{"formula": "Zn6/Ru(0001)", "case": "lowest total energy among the structures sampled, no cluster-surface reaction", "xc": "r²SCAN+rVV10", "remark": "this method missed its lab check; a larger cell may hold a lower, longer shape", "energy per atom relative to the bulk metal [eV]": -0.54, "binding energy per atom against free atoms (positive if bound) [eV]": 2.23, "energy to split into adsorbed clusters of 4 and 2 atoms [eV]": 0.66, "energy to split into adsorbed clusters of 3 and 3 atoms [eV]": 0.59}
{"formula": "α-quartz GeO2", "sg": "P3_121", "case": "lithium at an interstitial site (Li_i), in the lowest-lying minimum on its diffusion path", "xc": "r²SCAN", "remark": "not checked against measurements", "lowest principal value of the elastic dipole (positive if it expands the crystal) (charge +1, Fermi level at the valence band top) [eV]": 1.3, "middle principal value of the elastic dipole (positive if it expands the crystal) (charge +1, Fermi level at the valence band top) [eV]": 1.8, "highest principal value of the elastic dipole (positive if it expands the crystal) (charge +1, Fermi level at the valence band top) [eV]": 2.1}